Calculated properties

Crystal & Case & Theory & Remark & Result \\
\hline
solid Ti(C15H28N3)(NMe2)3 (C15H28N3 has SMILES CN(C)C(=NC1CCCCC1)[N-]C1CCCCC1) & molecular crystal in the P21/c structure, primitive cell of 4 formula units & rev-vdW-DF2 & this method missed its lab check on differences between like compounds; this functional's sublimation energies depend on the pseudopotentials & vibrationless sublimation energy Δ_subE at 0 K 143.7 kJ mol⁻¹; latent heat of sublimation at 298 K 140.1 kJ mol⁻¹; E_coh (relative to isolated molecules at the in-crystal geometry) 150.9 kJ mol⁻¹; ΔE_intra (crystal conformation → relaxed gas-phase conformation) -7.2 kJ mol⁻¹ \\
solid Mo(C6H9N2O)2O2 (C6H9N2O has SMILES CC(C)([O-])n1cccn1) & molecular crystal, space group Cc, 2 formula units per primitive cell & rev-vdW-DF2 & this method missed its lab check on differences between like compounds; this functional's sublimation energies depend on the pseudopotentials & vibrationless sublimation energy Δ_subE at 0 K 154.2 kJ mol⁻¹; enthalpy of sublimation at 298 K, estimated as the static sublimation energy minus 2RT 149.2 kJ mol⁻¹; E_coh (relative to isolated molecules at the in-crystal geometry) 165.0 kJ mol⁻¹; ΔE_intra (crystal conformation → relaxed gas-phase conformation) -10.8 kJ mol⁻¹ \\
solid Ga(C8H19Sb)(tBu)3 (C8H19Sb has SMILES C[CH2][Sb]([CH2]C)[C](C)(C)C) & molecular crystal in the P21/c structure, primitive cell of 4 formula units & r2SCAN+rVV10//rev-vdW-DF2 & the same calculation in rev-vdW-DF2 missed its lab check on differences between like compounds & vibrationless sublimation energy Δ_subE at 0 K 129.3 kJ mol⁻¹; enthalpy of sublimation at 298 K, estimated as the static sublimation energy minus 2RT 124.4 kJ mol⁻¹ \\
the sublimation Ga2(NHtBu)2Cl4(s) → Ga2(NHtBu)2Cl4(g) & molecular crystal, space group P21/c, 2 formula units per primitive cell & r2SCAN-D4//rev-vdW-DF2 & the same calculation in rev-vdW-DF2 missed its lab check on differences between like compounds & vibrationless sublimation energy Δ_subE at 0 K 112.7 kJ mol⁻¹; latent heat of sublimation at 298 K 108.8 kJ mol⁻¹; D4 term of the sublimation energy excluding zero-point and thermal effects 68.4 kJ mol⁻¹ \\
solid Ru(C11H16)(acac)2 (C11H16 has SMILES CC1=CCC2CC1CC=C2C) & molecular crystal in the C2/c structure, primitive cell of 4 formula units & r2SCAN-D4//rev-vdW-DF2 & the same calculation in rev-vdW-DF2 missed its lab check on differences between like compounds & vibrationless sublimation energy Δ_subE at 0 K 115.1 kJ mol⁻¹; enthalpy of sublimation at 298 K, estimated as the static sublimation energy minus 2RT 110.1 kJ mol⁻¹; D4 term of the sublimation energy excluding zero-point and thermal effects 84.2 kJ mol⁻¹ \\
solid Mo(C8H11N)(CO)3 (C8H11N has SMILES CN(C)c1ccccc1) & molecular crystal, space group P-1, 4 formula units per primitive cell, hypothetical packing copied from the Cr analogue & rev-vdW-DF2 & this method missed its lab check on differences between like compounds; this functional's sublimation energies depend on the pseudopotentials & vibrationless sublimation energy Δ_subE at 0 K 126.8 kJ mol⁻¹; enthalpy of sublimation at 298 K, estimated as the static sublimation energy minus 2RT 121.9 kJ mol⁻¹; E_coh (relative to isolated molecules at the in-crystal geometry) 132.5 kJ mol⁻¹; ΔE_intra (crystal conformation → relaxed gas-phase conformation) -5.6 kJ mol⁻¹ \\
solid HfSn(OtBu)6 & molecular crystal, space group P3, 3 formula units per primitive cell & r2SCAN+rVV10//rev-vdW-DF2 & the same calculation in rev-vdW-DF2 missed its lab check on differences between like compounds & vibrationless sublimation energy Δ_subE at 0 K 139.6 kJ mol⁻¹; enthalpy of sublimation at 298 K, estimated as the static sublimation energy minus 2RT 134.7 kJ mol⁻¹ \\
solid Cr(CH2SiMe3)4 (CH2SiMe3 has SMILES C[Si](C)(C)[CH2-]) & C2/c molecular crystal, primitive cell of 2 formula units, disorder represented by an ordered model & r2SCAN-D4//rev-vdW-DF2 & the same calculation in rev-vdW-DF2 missed its lab check on differences between like compounds & vibrationless sublimation energy Δ_subE at 0 K 92.7 kJ mol⁻¹; enthalpy of sublimation at 298 K, estimated as the static sublimation energy minus 2RT 87.7 kJ mol⁻¹; D4 term of the sublimation energy excluding zero-point and thermal effects 87.4 kJ mol⁻¹ \\
sublimation Zr2(C8H14NO2)2(OiPr)6(s) → Zr2(C8H14NO2)2(OiPr)6(g) (C8H14NO2 has SMILES COCCN=C(C)C=C(C)[O-]) & crystal of discrete molecules packed in P-1, 1 f.u. in the primitive cell & r2SCAN+rVV10//rev-vdW-DF2 & the same calculation in rev-vdW-DF2 missed its lab check on differences between like compounds & vibrationless sublimation energy Δ_subE at 0 K 206.4 kJ mol⁻¹; enthalpy of sublimation at 298 K, estimated as the static sublimation energy minus 2RT 201.4 kJ mol⁻¹ \\
solid Ni(C6H14NO)2 (C6H14NO has SMILES CN(C)C(C)(C)C[O-]) & molecular crystal, orthorhombic, Pbca, Z = 4 & r2SCAN-D4//rev-vdW-DF2 & the same calculation in rev-vdW-DF2 missed its lab check on differences between like compounds & vibrationless sublimation energy Δ_subE at 0 K 119.1 kJ mol⁻¹; latent heat of sublimation at 298 K 114.3 kJ mol⁻¹; D4 term of the sublimation energy excluding zero-point and thermal effects 72.4 kJ mol⁻¹ \\
solid Al(C14H26N3)(Et)2 (C14H26N3 has SMILES CC(C)(C)NCc1ccc(CNC(C)(C)C)[n-]1) & molecular crystal in the P21/c structure, primitive cell of 4 formula units & rev-vdW-DF2 & this method missed its lab check on differences between like compounds; the molecule's bonding changes as it leaves the crystal; this functional's sublimation energies depend on the pseudopotentials & vibrationless sublimation energy Δ_subE at 0 K 150.0 kJ mol⁻¹; enthalpy of sublimation at 298 K, estimated as the static sublimation energy minus 2RT 145.1 kJ mol⁻¹; E_coh (relative to isolated molecules at the in-crystal geometry) 163.0 kJ mol⁻¹; ΔE_intra (crystal conformation → relaxed gas-phase conformation) -13.0 kJ mol⁻¹ \\
solid Ga(C5H6ClO2)3 (C5H6ClO2 has SMILES CC(=O)C(Cl)=C(C)[O-]) & molecular crystal, space group C2/c, 2 formula units per primitive cell, hypothetical packing copied from the Al analogue & rev-vdW-DF2 & this method missed its lab check on differences between like compounds; this functional's sublimation energies depend on the pseudopotentials & vibrationless sublimation energy Δ_subE at 0 K 151.3 kJ mol⁻¹; enthalpy of sublimation at 298 K, estimated as the static sublimation energy minus 2RT 146.4 kJ mol⁻¹; E_coh (relative to isolated molecules at the in-crystal geometry) 156.3 kJ mol⁻¹; ΔE_intra (crystal conformation → relaxed gas-phase conformation) -4.9 kJ mol⁻¹ \\
solid Ta(C8H5F3NO)(OiPr)4 (C8H5F3NO has SMILES [O-]C(=Cc1ccccn1)C(F)(F)F) & molecular solid in P21/c, primitive cell of 4 formula units, assumed to pack like the corresponding niobium compound & rev-vdW-DF2 & this method missed its lab check on differences between like compounds; this functional's sublimation energies depend on the pseudopotentials & vibrationless sublimation energy Δ_subE at 0 K 141.9 kJ mol⁻¹; enthalpy of sublimation at 298 K, estimated as the static sublimation energy minus 2RT 137.0 kJ mol⁻¹; E_coh (relative to isolated molecules at the in-crystal geometry) 150.8 kJ mol⁻¹; ΔE_intra (crystal conformation → relaxed gas-phase conformation) -8.8 kJ mol⁻¹ \\
solid Ga(C10H18NO2)2Cl (C10H18NO2 has SMILES CCOCCCN=C(C)C=C(C)[O-]) & molecular crystal, space group P21/c, 4 formula units per primitive cell & rev-vdW-DF2 & this method missed its lab check on differences between like compounds; this functional's sublimation energies depend on the pseudopotentials & vibrationless sublimation energy Δ_subE at 0 K 181.7 kJ mol⁻¹; enthalpy of sublimation at 298 K, estimated as the static sublimation energy minus 2RT 176.7 kJ mol⁻¹; E_coh (relative to isolated molecules at the in-crystal geometry) 190.9 kJ mol⁻¹; ΔE_intra (crystal conformation → relaxed gas-phase conformation) -9.2 kJ mol⁻¹ \\
solid W(C5Me5)(C4H6)(NO) (C4H6 has SMILES C=CC=C) & molecular solid in P21/c, primitive cell of 4 formula units, assumed to pack like the corresponding molybdenum compound & r2SCAN+rVV10//rev-vdW-DF2 & the same calculation in rev-vdW-DF2 missed its lab check on differences between like compounds & vibrationless sublimation energy Δ_subE at 0 K 125.9 kJ mol⁻¹; enthalpy of sublimation at 298 K, estimated as the static sublimation energy minus 2RT 121.0 kJ mol⁻¹ \\
the sublimation 2 MoOF4(s) → Mo2F8O2(g) & chain structure, space group P21/c, 8 formula units per primitive cell & rev-vdW-DF2 & this method missed its lab check on differences between like compounds; this functional's sublimation energies depend on the pseudopotentials & vibrationless sublimation energy Δ_subE at 0 K 74.0 kJ mol⁻¹; latent heat of sublimation at 298 K 69.1 kJ mol⁻¹ \\
solid Ba(diglyme)(C2H12B2N)2 (C2H12B2N has SMILES [BH3-][N+]([BH3-])(C)C) & molecular crystal, space group Pnma, 4 formula units per primitive cell, hypothetical packing copied from the Ca analogue & r2SCAN-D4//rev-vdW-DF2 & the same calculation in rev-vdW-DF2 missed its lab check on differences between like compounds & vibrationless sublimation energy Δ_subE at 0 K 128.9 kJ mol⁻¹; enthalpy of sublimation at 298 K, estimated as the static sublimation energy minus 2RT 123.9 kJ mol⁻¹; D4 term of the sublimation energy excluding zero-point and thermal effects 69.5 kJ mol⁻¹ \\
solid Zr(C16H34N2O2)(OiPr)2 (C16H34N2O2 has SMILES CN(CCN(C)CC([O-])C(C)(C)C)CC([O-])C(C)(C)C) & molecular crystal, space group P-1, 2 formula units per primitive cell, hypothetical packing copied from the Ti analogue & PBE0-D4//rev-vdW-DF2 & the same calculation in rev-vdW-DF2 missed its lab check on differences between like compounds & vibrationless sublimation energy Δ_subE at 0 K 109.4 kJ mol⁻¹; enthalpy of sublimation at 298 K, estimated as the static sublimation energy minus 2RT 104.4 kJ mol⁻¹; D4 term of the sublimation energy excluding zero-point and thermal effects 132.4 kJ mol⁻¹ \\
solid Ga2(C11H24Te2)Cl6 (C11H24Te2 has SMILES CC(C)(C)[Te]CCC[Te]C(C)(C)C) & molecular crystal, space group P-1, 2 formula units per primitive cell & r2SCAN-D4//rev-vdW-DF2 & the same calculation in rev-vdW-DF2 missed its lab check on differences between like compounds & vibrationless sublimation energy Δ_subE at 0 K 182.7 kJ mol⁻¹; latent heat of sublimation at 298 K 177.2 kJ mol⁻¹; D4 term of the sublimation energy excluding zero-point and thermal effects 92.3 kJ mol⁻¹ \\
solid Al(C9H21Si2)3 (C9H21Si2 has SMILES C[Si](C)(C)C=C[CH-][Si](C)(C)C) & molecular crystal in the P-1 structure, primitive cell of 2 formula units & rev-vdW-DF2 & this method missed its lab check on differences between like compounds; this functional's sublimation energies depend on the pseudopotentials & vibrationless sublimation energy Δ_subE at 0 K 167.3 kJ mol⁻¹; enthalpy of sublimation at 298 K, estimated as the static sublimation energy minus 2RT 162.4 kJ mol⁻¹; E_coh (relative to isolated molecules at the in-crystal geometry) 180.4 kJ mol⁻¹; ΔE_intra (crystal conformation → relaxed gas-phase conformation) -13.1 kJ mol⁻¹ \\
solid Os(tfac)2(CO)2 & molecular lattice, sp. gr. P-1, primitive-cell Z = 2, hypothetical packing borrowed from the Ru congener, ordered version of a disordered structure & rev-vdW-DF2 & this method missed its lab check on differences between like compounds; this functional's sublimation energies depend on the pseudopotentials & vibrationless sublimation energy Δ_subE at 0 K 106.2 kJ mol⁻¹; enthalpy of sublimation at 298 K, estimated as the static sublimation energy minus 2RT 101.3 kJ mol⁻¹; E_coh (relative to isolated molecules at the in-crystal geometry) 110.5 kJ mol⁻¹; ΔE_intra (crystal conformation → relaxed gas-phase conformation) -4.3 kJ mol⁻¹ \\
solid Ru(C11H19Si)2 (C11H19Si has SMILES CC(C)(C)[Si](C)(C)[c-]1cccc1) & molecular crystal, space group Pbcn, 4 formula units per primitive cell, hypothetical packing copied from the Fe analogue & rev-vdW-DF2 & this method missed its lab check on differences between like compounds; this functional's sublimation energies depend on the pseudopotentials & vibrationless sublimation energy Δ_subE at 0 K 136.9 kJ mol⁻¹; enthalpy of sublimation at 298 K, estimated as the static sublimation energy minus 2RT 131.9 kJ mol⁻¹; E_coh (relative to isolated molecules at the in-crystal geometry) 139.4 kJ mol⁻¹; ΔE_intra (crystal conformation → relaxed gas-phase conformation) -2.5 kJ mol⁻¹ \\
solid Ti(O2CtBu)3(OtBu) & molecular lattice, space group P21, primitive-cell Z = 2 & rev-vdW-DF2 & this method missed its lab check on differences between like compounds; this functional's sublimation energies depend on the pseudopotentials & vibrationless sublimation energy Δ_subE at 0 K 137.6 kJ mol⁻¹; enthalpy of sublimation at 298 K, estimated as the static sublimation energy minus 2RT 132.6 kJ mol⁻¹; E_coh (relative to isolated molecules at the in-crystal geometry) 140.4 kJ mol⁻¹; ΔE_intra (crystal conformation → relaxed gas-phase conformation) -2.8 kJ mol⁻¹ \\
vaporization of 1/2 Sn2F4(s) as SnF2(g) & molecules joined by long bonds, space group C2/c, 4 formula units per primitive cell & r2SCAN-D4//rev-vdW-DF2 & the same calculation in rev-vdW-DF2 missed its lab check on differences between like compounds & vibrationless sublimation energy Δ_subE at 0 K 176.3 kJ mol⁻¹; latent heat of sublimation at 298 K 172.4 kJ mol⁻¹ \\
sublimation Sn2(NEt2)2(Me)4Cl2(s) → Sn2(NEt2)2(Me)4Cl2(g) & molecular crystal in the C2/c structure, primitive cell of 4 formula units & rev-vdW-DF2 & this method missed its lab check on differences between like compounds; this functional's sublimation energies depend on the pseudopotentials & vibrationless sublimation energy Δ_subE at 0 K 148.2 kJ mol⁻¹; enthalpy of sublimation at 298 K, estimated as the static sublimation energy minus 2RT 143.2 kJ mol⁻¹; E_coh (relative to isolated molecules at the in-crystal geometry) 158.0 kJ mol⁻¹; ΔE_intra (crystal conformation → relaxed gas-phase conformation) -9.8 kJ mol⁻¹ \\
solid Zr(C5Me5)(CH6B)3 (CH6B has SMILES [BH3-]C) & molecular lattice, space group P43, primitive-cell Z = 4 & rev-vdW-DF2 & this method missed its lab check on differences between like compounds; this functional's sublimation energies depend on the pseudopotentials & vibrationless sublimation energy Δ_subE at 0 K 118.3 kJ mol⁻¹; enthalpy of sublimation at 298 K, estimated as the static sublimation energy minus 2RT 113.4 kJ mol⁻¹; E_coh (relative to isolated molecules at the in-crystal geometry) 121.0 kJ mol⁻¹; ΔE_intra (crystal conformation → relaxed gas-phase conformation) -2.7 kJ mol⁻¹ \\
sublimation 1/2 Zn2(C5H15N2Si)2(Et)2(s) → ZnC7H20N2Si(g) (C5H15N2Si has SMILES CN(C)[N-][Si](C)(C)C) & molecular crystal, space group P-1, 1 formula unit per primitive cell, an ordered model of a disordered crystal & PBE0-D4//rev-vdW-DF2 & the same calculation in rev-vdW-DF2 missed its lab check on differences between like compounds & vibrationless sublimation energy Δ_subE at 0 K 105.9 kJ mol⁻¹; enthalpy of sublimation at 298 K, estimated as the static sublimation energy minus 2RT 101.0 kJ mol⁻¹ \\
solid Hf(C5Me5)(iPr-famd)Cl2 & molecular crystal, space group P212121, 4 formula units per primitive cell, hypothetical packing copied from the Zr analogue, an ordered model of a disordered crystal & PBE0-D4//rev-vdW-DF2 & the same calculation in rev-vdW-DF2 missed its lab check on differences between like compounds & vibrationless sublimation energy Δ_subE at 0 K 113.3 kJ mol⁻¹; enthalpy of sublimation at 298 K, estimated as the static sublimation energy minus 2RT 108.4 kJ mol⁻¹; D4 term of the sublimation energy excluding zero-point and thermal effects 112.7 kJ mol⁻¹ \\
solid Mo(C7H7O2)(allyl)(CO)2 (C7H7O2 has SMILES COC([O-])=C1C=CC=C1) & molecular crystal in the C2/c structure, primitive cell of 4 formula units & r2SCAN-D4//rev-vdW-DF2 & the same calculation in rev-vdW-DF2 missed its lab check on differences between like compounds & vibrationless sublimation energy Δ_subE at 0 K 110.5 kJ mol⁻¹; enthalpy of sublimation at 298 K, estimated as the static sublimation energy minus 2RT 105.6 kJ mol⁻¹; D4 term of the sublimation energy excluding zero-point and thermal effects 59.3 kJ mol⁻¹ \\
solid C12H28O4Si (SMILES CC(C)O[Si](OC(C)C)(OC(C)C)OC(C)C) & molecular crystal, space group I41/a, 2 formula units per primitive cell & PBE0-D4//rev-vdW-DF2 & the same calculation in rev-vdW-DF2 missed its lab check on differences between like compounds & vibrationless sublimation energy Δ_subE at 0 K 90.9 kJ mol⁻¹; latent heat of sublimation at 298 K 86.4 kJ mol⁻¹; D4 term of the sublimation energy excluding zero-point and thermal effects 105.4 kJ mol⁻¹ \\
the sublimation In2(CH2SiMe3)4(OSiMe3)2(s) → In2(CH2SiMe3)4(OSiMe3)2(g) (CH2SiMe3 has SMILES C[Si](C)(C)[CH2-]) & molecular crystal, space group P-1, 2 formula units per primitive cell & r2SCAN+rVV10//rev-vdW-DF2 & the same calculation in rev-vdW-DF2 missed its lab check on differences between like compounds & vibrationless sublimation energy Δ_subE at 0 K 155.3 kJ mol⁻¹; enthalpy of sublimation at 298 K, estimated as the static sublimation energy minus 2RT 150.3 kJ mol⁻¹ \\
solid Al(C7H13N)Cl2H (C7H13N has SMILES C1CN2CCC1CC2) & molecular crystal, space group P21/c, hypothetical packing copied from the Ga analogue & r2SCAN+rVV10//rev-vdW-DF2 & the same calculation in rev-vdW-DF2 missed its lab check on differences between like compounds & vibrationless sublimation energy Δ_subE at 0 K 110.9 kJ mol⁻¹; latent heat of sublimation at 298 K 106.4 kJ mol⁻¹ \\